- Sn4TeSe3 (Pm-3m): DFT (PBE) (remark: doubtful) shear modulus (Hill average) 27.76 GPa, Young's modulus (Hill average) 69.74 GPa, Poisson's ratio (Hill average) 0.256, longitudinal speed of sound in a polycrystal 3.759 km/s, transverse speed of sound in a polycrystal 2.153 km/s, elastic Debye temperature 231.6 K
- In$_2$SeS (P$\bar{3}$m1): SevenNet-0+D3(BJ) (machine-learned potential) shear modulus (Hill average) 14.03 GPa, Young's modulus (Hill average) 37.21 GPa, elastic constant C11 73.53 GPa, elastic constant C12 35.47 GPa, elastic constant C13 16.85 GPa, elastic constant C33 49.11 GPa
- TaNb$_2$Al$_9$ intermetallic (Immm): MACE-MPA-0 (machine-learned potential) shear modulus (Hill average) 116.5 GPa, Young's modulus (Hill average) 281.4 GPa, Poisson's ratio (Hill average) 0.208, longitudinal speed of sound in a polycrystal 7.591 km/s, transverse speed of sound in a polycrystal 4.608 km/s, elastic Debye temperature 609.6 K
- FeCo$_4$ intermetallic (I4/mmm): SevenNet-0 (machine-learned potential) shear modulus (Hill average) 85.06 GPa, Young's modulus (Hill average) 217.8 GPa, elastic constant C11 279.6 GPa, elastic constant C12 74.20 GPa, elastic constant C13 135.4 GPa, elastic constant C33 237.4 GPa
- cadmium mercury zinc selenide CdHg$_2$Zn$_3$Se$_6$ (Cm): Stillinger-Weber (force field) shear modulus (Hill average) 24.84 GPa, Young's modulus (Hill average) 65.42 GPa, Poisson's ratio (Hill average) 0.317, longitudinal speed of sound in a polycrystal 3.776 km/s, transverse speed of sound in a polycrystal 1.955 km/s, elastic Debye temperature 222.2 K
- InAlPSb (Pm): DFT (PBE) shear modulus (Hill average) 28.50 GPa, Young's modulus (Hill average) 72.57 GPa, highest zone-centre vibration of the computed cell 358.4 cm⁻¹, Poisson's ratio (Hill average) 0.273, Vickers hardness (empirical estimate) 4.304 GPa, longitudinal speed of sound in a polycrystal 4.574 km/s
- Cd$_3$Hg$_2$Se$_2$Te$_3$ (R3m): PET-OMat-S (machine-learned potential) shear modulus (Hill average) 13.89 GPa, Young's modulus (Hill average) 37.01 GPa, elastic constant C11 59.45 GPa, elastic constant C12 26.80 GPa, elastic constant C13 24.14 GPa, elastic constant C33 62.53 GPa
- V$_3$AsP$_2$ (Cmcm): PET-OMat-S (machine-learned potential) shear modulus (Hill average) 102.2 GPa, Young's modulus (Hill average) 250.6 GPa, highest zone-centre vibration of the computed cell 375.5 cm⁻¹, energy of mixing from VP and VAs in the P63/mmc structure 8.067 meV/atom